Cd$_2$SnSSe$_2$ (P3m1) by MACE-MPA-0 (machine-learned potential) (remark: without LO-TO splitting) => top zone-centre optical mode 201 cm⁻¹
HfSc$_2$Mg (P4/mmm) by PET-MAD-S 1.6 (machine-learned potential) (remark: without LO-TO splitting) => top zone-centre optical mode 223 cm⁻¹
Ni$_2$Au$_4$Ti$_2$B (I4/mmm) by PBEsol (remark: without LO-TO splitting) => top zone-centre optical mode 639 cm⁻¹
In2S (Cmcm), -1.5% biaxial strain in the (001) plane by HSE06 (remark: without LO-TO splitting) => top zone-centre optical mode 167 cm⁻¹
NiPtCo$_4$ (P6/mmm), at 6 GPa by r²SCAN (remark: without LO-TO splitting) => top zone-centre optical mode 305 cm⁻¹
CdPd (Pnma) by HSE06 (remark: without LO-TO splitting) => top zone-centre optical mode 177 cm⁻¹
PbCl4 (I-42m) by rVV10 (remark: without LO-TO splitting) => top zone-centre optical mode 304 cm⁻¹
InGa4AlN6 (P3m1) by r²SCAN (remark: without LO-TO splitting) => top zone-centre optical mode 784 cm⁻¹
ZnCuRuZr (Pmmm) by HSE06 (remark: without LO-TO splitting) => top zone-centre optical mode 225 cm⁻¹
AlGaCu$_2$Te$_2$Se$_2$ (C2) by PBEsol (remark: without LO-TO splitting) => top zone-centre optical mode 325 cm⁻¹
Mo$_3$V (Fm$\bar{3}$m) by PBEsol (remark: without LO-TO splitting) => top zone-centre optical mode 280 cm⁻¹
Bi$_3$AuCu$_2$Ba$_6$ (Immm) by PBEsol (remark: without LO-TO splitting) => top zone-centre optical mode 101 cm⁻¹